Computed values

When Se substituting for B (site 1 of 2) in beta-MoB2 (R-3m) (1 in 16) is calculated with PBEsol, the substitution energy is 3.16 eV. We ran HSE06 on a Zr-for-Nb substitution (Zr_{Nb}) (14-fold site) in MoW7Nb2Ta2 (P3m1, trigonal) (substituted fraction x = 1/6) and found that its substitution energy is 0.93 eV. When Ge substituting for S in 2H-TaS2 (P63/mmc) (1 in 16) is calculated with vdW-DF2 (remark: doubtful: it includes the strain energy of another functional's geometry), the substitution energy is 3.37 eV. We ran r²SCAN on an I-for-Te substitution (I_{Te}) (next to 2 Bi, 3 K and 1 Sc) in BiScK2Te4 (P2/m, monoclinic) (substituted fraction x = 1/16) (remark: doubtful) and found that its substitution energy is 0.42 eV. We ran PBEsol on an As-for-Se substitution (As_{Se}) in SnHgCu2SeTe3 (Cm, monoclinic) (substituted fraction x = 1/4) and found that its substitution energy is 0.71 eV. When an Y-for-Ir substitution (Y_{Ir}) in rutile-type IrO2 (substituted fraction x = 1/8) is calculated with r²SCAN (remark: doubtful), the substitution energy is -5.62 eV. We ran HSE06 on a Hf-for-Ti substitution (Hf_{Ti}) (14-fold site) in AlInCu2Pt2Ti2 (P-4m2, tetragonal) (substituted fraction x = 1/8) and found that its substitution energy is -0.32 eV. We ran r²SCAN on P substituting for B in cubic BAs (F-43m) (1 in 27) (remark: doubtful) and found that its substitution energy is 3.62 eV. We ran r²SCAN+rVV10 on a Be-for-Si substitution (Be_{Si}) in beta-cristobalite SiO2 (I-42d, tetragonal) (substituted fraction x = 1/16) and found that its substitution energy is 6.67 eV. We ran MS-PBEl on a Bi-for-Sb substitution (Bi_{Sb}) in Ca5Sb3 (P6_3/mcm, hexagonal) (substituted fraction x = 1/12) (remark: doubtful: it includes the strain energy of another functional's geometry) and found that its substitution energy is 0.35 eV. We ran r²SCAN on a P-for-C substitution (P_{C}) (next to 3 Hf, 2 Nb and 1 Ta) in NbTa2Hf3C6 (P-1, triclinic) (substituted fraction x = 1/12) and found that its substitution energy is 1.48 eV. We ran r²SCAN on S substituting for P (site 4 of 4) in Zr7P4 (P-1) (1 in 16) and found that its substitution energy is -0.04 eV. We ran PBEsol on a Mo-for-Zr substitution (Mo_{Zr}) in ZrS (I4_1md, tetragonal) (substituted fraction x = 1/18) and found that its substitution energy is 3.21 eV. We ran LDA on Pd substituting for Al in CuAlTe2 (I-42d) (1 in 8) (remark: doubtful: it includes the strain energy of another functional's geometry) and found that its substitution energy is 1.26 eV. When a Sb-for-Pt substitution (Sb_{Pt}) in PtTl2Cl4Br2 (I4/mmm, tetragonal) (substituted fraction x = 1/4) is calculated with PET-OMat-S (machine-learned potential), the substitution energy is -0.84 eV. When an In-for-Al substitution (In_{Al}) in AlGa5P2Sb4 (P3m1, trigonal) (substituted fraction x = 1/4) is calculated with PBEsol, the substitution energy is 0.35 eV. We ran r²SCAN on a Cd-for-Al substitution (Cd_{Al}) (site 3 of 3) in Al5Ni4Ru (P4/mmm, tetragonal) (substituted fraction x = 1/20) and found that its substitution energy is 1.83 eV. When Ge substituting for Si (site 4 of 4) in Nb4IrPd3Si4 (Pm) (1 in 8) is calculated with r²SCAN, the substitution energy is 0.82 eV. When a Ta-for-Nb substitution (Ta_{Nb}) in eta-carbide Cr3Nb3C (substituted fraction x = 1/12) is calculated with PET-OMat-S (machine-learned potential), the substitution energy is -0.24 eV. We ran r²SCAN on Ag substituting for Si in B20 CoSi (P213) (1 in 16) and found that its substitution energy is 3.13 eV. We ran r²SCAN on a Si-for-As substitution (Si_{As}) in BiTl2AsTe4 (P2/m, monoclinic) (substituted fraction x = 1/4) and found that its substitution energy is 0.62 eV. We ran PET-OMAD-S (machine-learned potential) on a Si-for-Al substitution (Si_{Al}) (next to 6 Al and 6 Ta) in Al2Ta5TiC4 (P3m1, trigonal) (substituted fraction x = 1/8) and found that its substitution energy is 0.11 eV. When B substituting for C (site 5 of 6) in TiMo3Si2C6 (P3m1) (1 in 24) is calculated with PET-MAD-S 1.6 (machine-learned potential), the substitution energy is 0.56 eV. We ran LDA on As substituting for Sn (next to 4 Si) in Si2GeSn (P1) (1 in 8) (remark: doubtful: it includes the strain energy of another functional's geometry) and found that its substitution energy is -0.39 eV. When Ag substituting for Ge in MnCo2Ge (Fm-3m) (1 in 8) is calculated with r²SCAN+rVV10, the substitution energy is 3.08 eV. When a Se-for-S substitution (Se_{S}) (4-fold site) in MgS2O7 (P-1, triclinic) (substituted fraction x = 1/8) is calculated with r²SCAN+rVV10, the substitution energy is 3.48 eV. When a Zr-for-Y substitution (Zr_{Y}) in Ir2YSi2 (Cmme, orthorhombic) (substituted fraction x = 1/6) is calculated with PET-MAD-S 1.6 (machine-learned potential), the substitution energy is 0.75 eV. When a Li-for-Zn substitution (Li_{Zn}) (site 1 of 4) in Zn4Cd4S7Te (Pm, monoclinic) (substituted fraction x = 1/8) is calculated with HSE06 (remark: doubtful: it includes the strain energy of another functional's geometry), the substitution energy is 0.19 eV. When a Sn-for-Ag substitution (Sn_{Ag}) in chalcopyrite AlAgS2 (substituted fraction x = 1/8) is calculated with MACE-MPA-0+D3(BJ) (machine-learned potential), the substitution energy is 0.91 eV. When Sc substituting for As in Ag3AsO4 (P-43n) (1 in 4) is calculated with r²SCAN+SOC, the substitution energy is -2.44 eV. When Co substituting for Ni (4-fold site) in CaLa2Ni4Ga2 (C2/m) (1 in 12) is calculated with r²SCAN+rVV10 (remark: doubtful: it includes the strain energy of another functional's geometry), the substitution energy is 0.82 eV. We ran SevenNet-l3i5 (machine-learned potential) on Ga substituting for Mn in YCuMnTe3 (Cmcm) (1 in 6) (remark: doubtful: it includes the strain energy of another functional's geometry) and found that its substitution energy is -0.14 eV.